Computed values

## TiSn$_{3}$S$_{6}$Se$_{2}$ [P3m1], neutral point defect V$_\text{S}$ (site 4 of 6), 36-atom supercell
HSE06+D3(BJ) results
remark: doubtful
computed largest E$_{g}$ near the Fermi energy: 0.604 eV